Computed values

With MACE-MPA-0+D3(BJ) (machine-learned potential), we obtain for BaAlGaB2O7 in R3 an ω_max(Γ) of the simulation cell of 1250 cm⁻¹ and an energy relative to the composition-weighted average of BaGa2B2O7 and BaAl2B2O7 in their R32 forms of -2.650 meV atom⁻¹.
Calculations on Sc5ZrRh4 in P4/mmm with PET-OMat-S (machine-learned potential) yield a formation energy of -0.8 eV per atom.
With mBEEF, we obtain for the neutral V(Al) defect in Al2Ga6As7Sb in #25 (pure-element reservoirs, 32-atom supercell) (remark: doubtful: it includes the strain energy of another functional's geometry) a formation energy of 4.4 eV.
Calculations on the neutral V(Hf) defect in Co4Hf2ScSi4 in #12 (simulation box of 33 atoms) with r2SCAN yield a mean density of states in a window of roughly ±0.4 eV centred on E_F of 0.652 states/eV per atom.
With HSE06, we obtain for the neutral V(Sc) defect in a sheet of BiScTe3 (pure-element reservoirs, 35-atom supercell) a formation energy of 5.7 eV.
Calculations on TaNbAs2 in Imm2 (under -2.4% of biaxial strain in the (001) plane ({001} on the underlying tetragonal axes)) with HSEsol yield a theoretical highest occupied to lowest unoccupied eigenvalue gap of 0.000 eV.
Calculations on Mg substituting for In (site 2 of 2) in Ti2In5 in P4/mbm (1 in 20) with HSE06 yield a mean density of states in a window of roughly ±0.4 eV centred on E_F of 0.519 states/eV per atom.
Calculations on AlIn2BAs4 in #38 with PBEsol yield an average volume per atom of 23 Å^3/atom.
With PET-OMAD-S (machine-learned potential), we obtain for magnesium diazide in #70 (remark: doubtful: it relaxed to a cell whose proportions differ from the given one's by over 8%) a Hill shear modulus of 5.86 GPa, a Hill Young's modulus E_H of 14.38 GPa, an ω_max(Γ) of the simulation cell of 2277 cm⁻¹, a polycrystalline Poisson's ratio ν (Hill average) of 0.227, a longitudinal wave speed c_L in a polycrystal of 3.388 km/s and a transverse sound velocity v_t of the polycrystalline aggregate of 2.013 km/s.
Calculations on a (100) film of VRh2 (about 10 Å thick, with Ni for the outermost Rh) with r2SCAN yield an E_vac − E_F of 4.5 eV.
Calculations on Sn substituting for Ge in Ag2HgGeSSe3 in Cm (1 in 4) with MS0 (remark: doubtful: it includes the strain energy of another functional's geometry) yield a substitution energy E_sub of -0.2 eV.
Calculations on the NaKPH(11-20) surface in #156 (t_film = 9.9 Å) with PBEsol yield a surface formation energy of 0.4 J/m2.
With WC, we obtain for Y2FeZnC in P4/mmm a mean density of states in a window of roughly ±0.4 eV centred on E_F of 0.507 states/eV per atom.
Calculations on the AlTa2C(11-20) surface in #160 (t_film = 4.6 Å) with r2SCAN+D3(BJ)-ATM+SOC yield an E_vac − E_F of 3.9 eV.
With HSEsol, we obtain for the Co(Ru) defect in Ru2MgB2 in #127 (site fraction 1/12) a mean density of states in a window of roughly ±0.4 eV centred on E_F of 0.212 states/eV per atom.
Calculations on a neutral Nb-on-Au antisite in Nb4AuZnC2 in P-6m2 (32-atom cell, from the pure elements) with BLYP (remark: doubtful: it includes the strain energy of another functional's geometry) yield a formation energy of 0.5 eV.
Calculations on Rb4I7Cl in #38 with r2SCAN (remark: doubtful) yield a harmonic mean of the directional hole effective masses of 0.945 m_e.
Calculations on TaNb2Mo3 in P4/mmm with SevenNet-0 (machine-learned potential) yield a formation energy of -0.3 eV per atom.
Calculations on the Fe7V6(10-11) surface in #166 (t_film = 11.8 Å) with SOGGA (remark: doubtful) yield a net magnetization of 0.7 μB per atom.
Calculations on the In3BiSe6(010) surface in #11 (t_film = 6.2 Å) with r2SCAN yield an average nearest-neighbour interatomic distance of 2.572 Å, a film thickness t from the outermost nuclear positions of 4.637 Å and a shortest interatomic distance d_min of 2.457 Å.
With r2SCAN+D3(BJ)-ATM, we obtain for the neutral V(P) defect (site 2 of 4) in In6P4AsSb in #5 (pure-element reservoirs, 36-atom supercell) a formation energy of 2.7 eV.
Calculations on the Ag4Pd5Pt(110) surface in #123 (t_film = 7.9 Å) with OFR2 yield a mean density of states in a window of roughly ±0.2 eV centred on E_F of 0.807 states/eV per atom.
With r2SCAN, we obtain for Ba2AgZn3Sb4 in C222 an a-axis length of 7.090 Å, a unit-cell parameter b of 7.182 Å and a unit-cell parameter c of 10.48 Å.
With r2SCAN, we obtain for the Sb(Ge) defect (site 1 of 3) in Ge3Si in #51 (site fraction 1/24) (remark: doubtful) a substitution energy E_sub of 1.1 eV.
With LDA, we obtain for Cu2Mg2Sc in #2 (remark: doubtful: the cells may differ in a second way, such as a distortion that only some of them made, so their differences needn't come from the stated change) a mean density of states in a window of roughly ±0.4 eV centred on E_F of 0.489 states/eV per atom.
Calculations on NiPdGe in #11 with r2SCAN yield a mean density of states in a window of roughly ±0.4 eV centred on E_F of 0.219 states/eV per atom.
Calculations on the (100) surface of BaMnN3 in Cmcm (4.2 Å film) with PBEsol+DMFT yield a largest screened d-shell local moment in the paramagnetic phase of 1.243 μ_B, an instantaneous d-shell moment (maximum over sites) of 2.236 μ_B and a mass enhancement m*/m of 2.360.
With r2SCAN+rVV10, we obtain for vanadium incorporated on the tungsten sublattice (site 2 of 2) in W2NbTaSe8 in #156 (site fraction 1/8) a substitution energy E_sub of -0.4 eV.
With evGW0@r2SCAN, we obtain for Cd substituting for Ta (3-fold site) in Ba5Ta4O15 in P-3m1 (1 in 4) a theoretical highest occupied to lowest unoccupied eigenvalue gap of 2.002 eV.
Calculations on the Sb(Ta) defect (site 1 of 2) in Ta4SrO11 in #182 (site fraction 1/8) with MACE-MPA-0+D3(BJ) (machine-learned potential) yield a substitution energy E_sub of 5.1 eV.
Calculations on the (11-20) surface of CsClF6 in R-3m (11.4 Å film) with PBEsol+D3 yield an ionization energy of 7.5 eV.
With MACE-MPA-0 (machine-learned potential), we obtain for AlGaInN3 in #9 a bulk modulus B_0 of 156 GPa.